At the r²SCAN ΔSCF on r²SCAN+rVV10 geometries level, an O atom (in C5HF6O2; bonded to C, and to Hf of the surface; one of 2 alike) of reacted hexafluoroacetylacetone (enol) (split into C5HF6O2 (on Hf) and H (on O)) on clean (-111)-oriented monoclinic HfO2 surface (coverage 0.76 per nm²) (remark: not checked against measurements; other products may be lower) shows an initial-state part of the O 1s shift (relative to O bonded to C in gaseous Hhfac) of -0.12 eV.
At the r²SCAN ΔSCF on r²SCAN+rVV10 geometries level, a surface O atom (bonded to Si, and to O of the adsorbate; 5.5 Å below the adsorbate-free surface's top heavy atom) beside adsorbed atomic O on α-cristobalite SiO2(101) with OSiMe3 and OH coverages of 2.4 and 2.4 nm⁻² (coverage 0.61 per nm²) (remark: its lab check passed, but had no case like this; one of several forms of this termination; at best metastable, as a reacted form is lower; a bond of the surface opens) shows an O 1s core-level shift excluding final-state screening, relative to the same line of the substrate of 1.60 eV.
At the r²SCAN ΔSCF on r²SCAN+rVV10 geometries level, a surface O atom (bonded to H and Al, and to Mo of the adsorbate; donating an H bond to O; 0.5 Å above the adsorbate-free surface's top heavy atom) beside intact adsorbed MoF6 on hydroxylated (0001) surface of α-Al2O3 with a bridging OH density of 15.3 nm⁻² (coverage 0.73 per nm²) (remark: its lab check passed, but had no case like this; a bond of the surface opens) shows an O 1s core-level shift excluding final-state screening, relative to the same line of the substrate of 2.49 eV.
According to r²SCAN ΔSCF on r²SCAN+rVV10 geometries, an O atom (in Cl2HMoO2; bonded to Mo) of reacted MoO2Cl2 (turned into Cl2HMoO2 (with H from the slab, on Si)) on H-terminated Si(110) (one H per top-layer Si atom) (coverage 0.80 per nm²) (remark: not checked against measurements; other products may be lower) has a ΔBE_initial(O 1s) vs. O bonded to Mo in MoO2Cl2(g) of -0.35 eV.